crystal, space group, theory, remark, result
rubidium lithium fluoride (RbLi₂F₃), No. 139, r2SCAN + SOC, -, hole-band spin splitting 0.00 meV; valence-band spin-splitting constant 0.00 eV Å; conduction-electron spin splitting 0.00 meV; CB spin-splitting coefficient α 0.00 eV Å
YPt₂Al₅ intermetallic, No. 71, r2SCAN, -, C11 184 GPa; C12 82.0 GPa; C13 67.2 GPa; C22 189 GPa; C23 96.4 GPa; C33 205 GPa
LaMgTl intermetallic, No. 189, r2SCAN, "metallic, and in good metals electrons carry most of the heat", Pugh ratio (K/G) 1.46; longitudinal sound velocity 3.70 km/s; transverse wave speed cT 2.21 km/s; Debye sound velocity vD 2.45 km/s; Debye temperature 238 K; lower limit of lattice thermal conductivity 0.48 W/(m K)
LaBi2TaO7, Imma, HSE06, -, calculated direct gap Eg^dir 2.99 eV; calculated Eg (with SOC) 2.16 eV; calculated direct band gap with SOC 2.30 eV
yttrium iron iodide (YFe₂I₈), No. 12, r2SCAN+U+rVV10, -, mean atomic volume 47.0 Å3/atom
Y₅Sb₄Te, No. 139, r2SCAN+rVV10, -, average Bader volume per Y atom 16.9 Å3; average Bader volume per Sb atom 42.3 Å3; average Bader volume per Te atom 40.8 Å3
BaNbO₆As, No. 14, HSE06, -, calculated energy band gap 5.28 eV
Pd5Al2Si, Pbam, r2SCAN, -, ΔEf -0.77 eV/atom
ScPd₂ intermetallic, No. 62, r2SCAN, -, average net Bader charge per Sc atom 1.63 e; average net Bader charge per Pd atom -0.81 e
HgRb₂I₂Cl₂, No. 11, r2SCAN+rVV10, -, calculated energy band gap 2.70 eV
platinum aluminum oxide (Pt₃AlO₈), No. 166, r2SCAN+rVV10, -, average Bader volume per Pt atom 12.6 Å3; average Bader volume per Al atom 3.5 Å3; average Bader volume per O atom 12.0 Å3
rubidium lithium hydride (RbLi₂H₃), No. 139, r2SCAN shifted to the HSE06 gap, -, real part of the refractive index at 589 nm with the electric field perpendicular to c 1.80; nc(589 nm) 1.77